Simulation summary

HISS run on Hf3IrAu2Al3 (space group P-62m, hexagonal), (10-10) slab, 5.8 Å thin film finished: theoretical electronic band gap = 0.00 eV
GGA-PBEsol run on CoNi2Cu4 (space group Immm, orthorhombic) finished: theoretical electronic band gap = 0.00 eV